formula; symmetry; case; theory; remark; result
Hf₃S₄Te₂; P3m1, No. 156; V_Hf⁰ (site 2 of 3), supercell size: 36 atoms; DFT-r2SCAN; doubtful: the cell, or its vacuum, may be too small for this result; density of states within about 0.4 eV of the Fermi level 0.175 states/eV per atom
Ni₂BiSbAs₂; P2₁, No. 4; -; DFT-HSE06; -; density of states within about 0.4 eV of the Fermi level 0.265 states/eV per atom
Sc₂C; P3̄m1, No. 164; -; r2SCAN+SOC; -; density of states within about 0.4 eV of the Fermi level 0.741 states/eV per atom
V5Cr; Cmmm; -; DFT-HSE06; -; density of states within about 0.4 eV of the Fermi level 0.788 states/eV per atom
WCrO₄; Cmmm, No. 65; Bi_W, 1 out of 4; WC; not the ground state; "density of states within about 0.4 eV of the Fermi level 0.215 states/eV per atom; spin polarisation near the Fermi level 61.87 %; net spin moment of the cell 12.96 μB; largest spin moment on one atom 2.800 μB"
TaNb₄Se₂S₂; C2/m, No. 12; Br_S, 1 out of 6; r2SCAN+SOC; -; density of states within about 0.4 eV of the Fermi level 0.504 states/eV per atom
ordered V₃W₀.₅Mo₀.₅; Amm2, No. 38; Hᵢ⁰, supercell size: 32 atoms; DFT-PBEsol; -; density of states within about 0.4 eV of the Fermi level 1.174 states/eV per atom
Zr2Pd9Cu; P4/mmm; Ti substituting for Zr, 1 in 4; DFT-PBEsol; -; density of states within about 0.4 eV of the Fermi level 0.662 states/eV per atom
LaRhP; I4₁md, No. 109; -; BEEF-vdW; -; density of states within about 0.4 eV of the Fermi level 0.584 states/eV per atom
Ca2Cu4SiGe; P-3m1; Li substituting for Cu (next to 3 Cu and 3 Si), 1 in 16; DFT-HSE06; -; density of states within about 0.4 eV of the Fermi level 0.274 states/eV per atom
PtPdSi; Cm; neutral Pd vacancy (11-fold site), 27-atom cell; DFT-PBEsol; -; density of states within about 0.4 eV of the Fermi level 0.212 states/eV per atom
MgScIrPt; P4mm; -; DFT-HSE06; -; density of states within about 0.4 eV of the Fermi level 0.181 states/eV per atom
BaSr; P63/mmc; La substituting for Ba, 1 in 18; DFT-PBEsol; -; density of states within about 0.4 eV of the Fermi level 1.550 states/eV per atom
Cu₃AsS₄; P4̄3m, No. 215; Ir_As, 1 out of 4; DFT-r2SCAN; -; density of states within about 0.4 eV of the Fermi level 0.358 states/eV per atom
LaAg₂Zn; R3̄m, No. 166; Zn_La⁰, supercell size: 32 atoms; DFT-PBEsol; -; density of states within about 0.4 eV of the Fermi level 0.586 states/eV per atom
AgSn₄; C2/m, No. 12; -; LAK; -; density of states within about 0.4 eV of the Fermi level 0.409 states/eV per atom